Within HSE06 hybrid DFT, BiSbO₃ (R3c, No. 161) is found to have a formation enthalpy of -1.11 eV/atom.
Within G0W0@r²SCAN, with spin-orbit coupling where it matters, averaged at 300 K, over all directions, Zr₄Ni₃S₈ (P3m1, No. 156) (start: r²SCAN, carriers: electrons) is found to have a G0W0 avg. electron mass m* of 1.08 m_e.
Within Boltzmann equation in PET-MAD, on a structure that the potential relaxed and DFT didn't, Zn₃Bi₂O₆ (I-4, No. 82) (temperature: 300) is found to have a phonon ⟨Γ/ω⟩ at room temperature (MLIP, BTE) of 8.12 %.
SrBaPH (C2/m, No. 12) was studied in r²SCAN+rVV10, where its total magnetic moment per atom equals 0.00 μ_B/atom.
Within r2SCAN meta-GGA, Tl2CuZnScTe4 (R3m) is found to have a total magnetic moment per atom of 0.00 μ_B/atom.
Cu₄TlCs₃Ge₄Se₁₂ (P4cc, No. 103) was studied in HSE06 hybrid DFT, where its total magnetic moment per atom equals 0.00 μ_B/atom.
SrB2O4 (Pccn) was studied in r²SCAN0 (remark: without LO-TO splitting), where its top zone-centre optical mode equals 1470 cm^-1.
Within r2SCAN meta-GGA, YAsO₄ (P2₁/c, No. 14) is found to have a maximum directional lattice thermal conductivity at room temperature from the Boltzmann transport equation with r2SCAN of 3.34 W/(m·K) and a phonon thermal conductivity divided by linear expansion coefficient at room temperature from r2SCAN of 0.46 MW/m.